r²SCAN predicts that tetragonal Ta$_{3}$PdNi$_{2}$ in P4/mmm has a density of 14.42 g/cm³, a mean distance to the nearest neighbour of 2.693 Å, a lattice constant a of 2.764 Å, a lattice constant c of 11.56 Å and a mean distance from the Ni site to its 12 nearest neighbours of 2.713 Å.
r²SCAN predicts that Ba2CdGa7 in P-4m2 has a density of 6.312 g/cm³, a mean distance to the nearest neighbour of 2.821 Å, a lattice constant a of 4.593 Å, a lattice constant c of 10.92 Å and a mean distance from the Ga site to its first shell of neighbours of 2.688 Å.
GGA-PBEsol predicts that orthorhombic ordered Sn$_{0.5}$Si$_{0.5}$C$_{3}$ in Amm2 has a density of 2.629 g/cm³, a mean distance to the nearest neighbour of 1.543 Å, a lattice constant a of 2.530 Å, a lattice constant b of 7.597 Å, a lattice constant c of 14.39 Å and a mean distance from the C site to its 4 nearest neighbours of 1.872 Å.
r²SCAN gives monoclinic BaPbTiSe$_{4}$ in P2$_{1}$/m a density of 5.479 g/cm³, a mean distance to the nearest neighbour of 2.591 Å, a lattice constant a of 7.162 Å, a lattice constant b of 7.119 Å, a lattice constant c of 8.828 Å and a β of the conventional cell of 107.5 °.
GGA-PBEsol gives orthorhombic vanadium monosulfide in Cmcm a density of 5.390 g/cm³, a mean distance to the nearest neighbour of 2.354 Å, a lattice constant a of 3.124 Å, a lattice constant b of 5.403 Å, a lattice constant c of 6.061 Å and a mean distance from the S site to its 6 nearest neighbours of 2.354 Å. When VS (phase not stated) is measured, the density is 4.89 g/cm³.
HSE06 predicts that rhombohedral ZnAl$_{2}$SnO$_{6}$ in R3 has a density of 5.697 g/cm³, a mean distance to the nearest neighbour of 1.904 Å, a lattice constant a of 5.021 Å, a lattice constant c of 13.38 Å and a mean distance from the Al site to its 6 nearest neighbours of 1.935 Å.
r²SCAN+D3(BJ) predicts that C3F3BrN2S3 in P21/m has a density of 2.252 g/cm³, a mean distance to the nearest neighbour of 1.461 Å, a lattice constant a of 7.053 Å, a lattice constant b of 7.026 Å, a lattice constant c of 8.854 Å and a β of the conventional cell of 93.25 °.
HSE06+D3 gives rhombohedral ordered In$_{0.25}$Ga$_{0.75}$Se in R3m a density of 5.041 g/cm³, a mean distance to the nearest neighbour of 2.500 Å, a lattice constant a of 3.831 Å, a lattice constant c of 49.76 Å and a mean distance from the Se site to its 3 nearest neighbours of 2.509 Å.
r²SCAN predicts that orthorhombic CsRbAuBr$_{4}$ in Pmmm has a density of 4.304 g/cm³, a mean distance to the nearest neighbour of 2.879 Å, a lattice constant a of 4.673 Å, a lattice constant b of 7.563 Å, a lattice constant c of 8.024 Å and a mean distance from the Cs site to its 8 nearest neighbours of 3.700 Å.
r²SCAN+rVV10 gives orthorhombic ordered GeS$_{0.75}$Se$_{0.25}$ in Pmm2 a density of 4.673 g/cm³, a mean distance to the nearest neighbour of 2.387 Å, a lattice constant a of 3.887 Å, a lattice constant b of 3.893 Å, a lattice constant c of 10.94 Å and a mean distance from the Ge site to its 5 nearest neighbours of 2.679 Å.
HSE06 gives BaNb6O16 in Amm2 a density of 5.262 g/cm³, a mean distance to the nearest neighbour of 1.953 Å, a lattice constant a of 3.850 Å, a lattice constant b of 10.33 Å, a lattice constant c of 15.09 Å and a mean distance from the Ba site to its 9 nearest neighbours of 2.760 Å.
r²SCAN gives rhombohedral Bi$_{2}$Sn$_{3}$P$_{6}$ in R3m a density of 6.403 g/cm³, a mean distance to the nearest neighbour of 2.684 Å, a lattice constant a of 3.962 Å, a lattice constant c of 54.93 Å and a mean distance from the P site to its first shell of neighbours of 2.738 Å.
r²SCAN predicts that orthorhombic ZrTi$_{2}$C in Cmmm has a density of 5.174 g/cm³, a mean distance to the nearest neighbour of 2.160 Å, a lattice constant a of 4.707 Å, a lattice constant b of 8.765 Å, a lattice constant c of 3.095 Å and a mean distance from the Zr site to its 2 nearest neighbours of 2.354 Å.
r²SCAN gives tetragonal Ba$_{2}$ScTaO$_{6}$ in P4/mmm a density of 7.042 g/cm³, a mean distance to the nearest neighbour of 2.173 Å, a lattice constant a of 4.108 Å, a lattice constant c of 8.335 Å and a mean distance from the Sc site to its 6 nearest neighbours of 2.109 Å.
GGA-PBEsol predicts that hexagonal TiIn$_{3}$C$_{3}$ in P6$_{3}$/mmc has a density of 6.774 g/cm³, a mean distance to the nearest neighbour of 2.251 Å, a lattice constant a of 3.550 Å, a lattice constant c of 19.24 Å and a mean distance from the Ti site to its 6 nearest neighbours of 2.355 Å.
r²SCAN predicts that tetragonal ZrAlMoN$_{3}$ in I4mm has a density of 6.910 g/cm³, a mean distance to the nearest neighbour of 2.064 Å, a lattice constant a of 3.061 Å, a lattice constant c of 13.14 Å and a mean distance from the Al site to its 6 nearest neighbours of 2.096 Å.
GGA-PBEsol predicts that tetragonal CoNi$_{2}$Hg in P4/mmm has a density of 12.24 g/cm³, a mean distance to the nearest neighbour of 2.496 Å, a lattice constant a of 2.748 Å, a lattice constant c of 6.768 Å and a mean distance from the Hg site to its 12 nearest neighbours of 2.754 Å.
HSE06 predicts that PbZn2O3 in Immm has a density of 8.455 g/cm³, a mean distance to the nearest neighbour of 2.127 Å, a lattice constant a of 3.373 Å, a lattice constant b of 4.260 Å, a lattice constant c of 10.55 Å and a mean distance from the Pb site to its 8 nearest neighbours of 2.720 Å.
r²SCAN predicts that rhombohedral ordered Ga$_{3.5}$Al$_{0.5}$NSb$_{3}$ in R3m has a density of 5.407 g/cm³, a mean distance to the nearest neighbour of 2.393 Å, a lattice constant a of 4.119 Å, a lattice constant c of 79.85 Å and a mean distance from the N site to its 4 nearest neighbours of 2.283 Å.
GGA-PBEsol gives tetragonal WMn$_{2}$Ni in P4/mmm a density of 12.52 g/cm³, a mean distance to the nearest neighbour of 2.535 Å, a lattice constant a of 3.638 Å, a lattice constant c of 3.532 Å and a mean distance from the Mn site to its 12 nearest neighbours of 2.547 Å.
GGA-PBEsol predicts that hexagonal GaB$_{2}$ in P6/mmm has a density of 5.457 g/cm³, a mean distance to the nearest neighbour of 1.997 Å, a lattice constant a of 3.055 Å, a lattice constant c of 3.439 Å and a mean distance from the Ga site to its 12 nearest neighbours of 2.463 Å.
r²SCAN gives orthorhombic Ta$_{4}$IrCu$_{3}$ in Pmmm a density of 15.28 g/cm³, a mean distance to the nearest neighbour of 2.749 Å, a lattice constant a of 3.844 Å, a lattice constant b of 3.966 Å, a lattice constant c of 7.891 Å and a mean distance from the Cu site to its 12 nearest neighbours of 2.770 Å.
r²SCAN gives orthorhombic In$_{3}$B$_{2}$SbAs$_{4}$ in Imm2 a density of 5.669 g/cm³, a mean distance to the nearest neighbour of 2.388 Å, a lattice constant a of 3.890 Å, a lattice constant b of 3.973 Å, a lattice constant c of 29.85 Å and a mean distance from the Sb site to its 2 nearest neighbours of 2.346 Å.
HSE06 gives half-Heusler TiPtGe (uniaxially strained by +1.5% along [110]) a density of 9.993 g/cm³, a mean distance to the nearest neighbour of 2.565 Å, a shortest distance from Pt to its first shell of neighbours of 2.564 Å, a longest distance from Pt to its first shell of neighbours of 2.582 Å and a mean transverse strain of -0.443 %.